Calculated properties

According to r2SCAN meta-GGA, a neutral missing W atom in AlMoWTi in F-43m (32-atom simulation cell, with respect to the elemental phases) has a formation energy of 1.8 eV.
According to r2SCAN meta-GGA, the (11-20) surface of Al4PAsSb2 in P3m1 (4.1 Å film) has an electron affinity of 3.7 eV.
According to DFT-LDA, a Sc atom occupying a Pt lattice site in platinum ditelluride in P-3m1 (on 1 of 9 sublattice sites) (remark: doubtful: it includes the strain energy of another functional's geometry) has a substitution energy of -0.6 eV.
At the DFT-LDA level, Cd2Sn2S2TeSe in Pmm2 (remark: doubtful: it includes the strain energy of another functional's geometry) shows an energy of mixing from SnCdSSe and SnCdSTe in the Pmmn structure of 10.87 meV/atom.
According to DFT-LDA, the (100) surface of CaGa4 in I4/mmm (6.5 Å film) has a density of states within about 0.2 eV of the Fermi level of 0.580 states/eV per atom.
According to vdW-DF2, a neutral In interstitial in In3Al5N6P2 in P3m1 (64-atom cell) has a density of states within about 0.4 eV of the Fermi level of 0.056 states/eV per atom.
At the DFT (PBEsol) level, SnTiScN in P63mc shows a lowest optical phonon at the zone centre (negative if imaginary) of 66.68 cm⁻¹.
At the OFR2 level, the (10-11) surface of Sn5Pt2 in R-3m (11.7 Å thick layer) shows a density of states within about 0.2 eV of the Fermi level of 0.444 states/eV per atom.
According to r2SCAN-L, Au6Pd3Mn2 in C2/m has a net magnetic moment of 0.8 μB per atom.
At the r2SCAN meta-GGA level, an In atom occupying a Cd lattice site (next to 1 S, 2 Se and 1 Te) in Cd5SSeTe3 in P1 (on 1 of 15 sublattice sites) shows a substitution energy of 1.0 eV.
At the DFT (PBEsol) level, the (001) surface of Ba4Bi2S in C2/m (8.4 Å film) shows an electron affinity of 2.6 eV.
According to MS-PBEl, a Cd atom occupying an In lattice site (site 1 of 2) in AlGaIn4As6 in C222 (on 1 of 8 sublattice sites) has a calculated widest gap near the Fermi level of 0.233 eV and a calculated gap between filled and empty levels of 0.000 eV.
According to r2SCAN+rVV10, a neutral Hf-on-Pt antisite defect in AlPt2Hf2Sb in Fdd2 (24-atom simulation cell, with respect to the elemental phases) (remark: doubtful: it includes the strain energy of another functional's geometry) has a formation energy of 7.1 eV.
At the MVS level, Al2Zr8C3N3 in P-3m1 shows a density of states within about 0.4 eV of the Fermi level of 0.260 states/eV per atom.
According to r2SCAN meta-GGA, the (100) surface of TaZrC2 in P4/nmm (8.0 Å thick layer) has a mean distance to the nearest neighbour of 2.171 Å, a distance between the film's outermost nuclei of 6.536 Å and a shortest distance between two atoms of 2.077 Å.
At the DFT (PBEsol) level, a neutral missing Ti atom (site 1 of 3) in Al2CrTi3C2 in P3m1 (cell size N_atoms = 32) (remark: doubtful) shows a net spin moment of the cell of 0.968 μB.
According to rMS-RPBEl, a neutral missing Sr atom in AgCaSr in I4mm (27-atom simulation cell, with respect to the elemental phases) (remark: doubtful: it includes the strain energy of another functional's geometry) has a formation energy of 0.9 eV.
According to PET-MAD-S 1.6+D3(BJ) (machine-learned potential), a two-dimensional structure of 16H polytype of cadmium(II) iodide in P63mc (1L) has a cleavage energy of 0.2 J/m².
At the DFT (PBEsol) level, Mn substituting for Ni in NiFe in P63/mmc (1 in 18) shows a density of states within about 0.4 eV of the Fermi level of 1.230 states/eV per atom, a spin polarisation near the Fermi level of -18.28 % and a largest spin moment on one atom of 2.458 μB.
According to DFT (PBEsol), a Ga atom occupying a Fe lattice site in awaruite (FeNi3) (on 1 of 8 sublattice sites) has a density of states within about 0.4 eV of the Fermi level of 0.842 states/eV per atom, a spin polarisation near the Fermi level of -53.23 %, a net spin moment of the cell of 33.12 μB and a largest spin moment on one atom of 2.857 μB.
At the r2SCAN meta-GGA level, an Al atom occupying a Ge lattice site (site 1 of 6) in ordered Ge0.75Si0.25 in R3m (on 1 of 24 sublattice sites) shows a substitution energy of 0.3 eV.
According to DFT (PBEsol), a Ga atom occupying a Nb lattice site in NbLaBa2O6 in C2/m (on 1 of 4 sublattice sites) has a substitution energy of 7.8 eV.
At the r2SCAN meta-GGA level, the (110) surface of Pt5Ge2 in C2/c (9.9 Å film) shows a surface energy of 1.7 J/m².
According to PET-MAD-S 1.6 (machine-learned potential), the (001) surface of RuSeTe in P213 (12.3 Å film) has a surface energy of 1.0 J/m².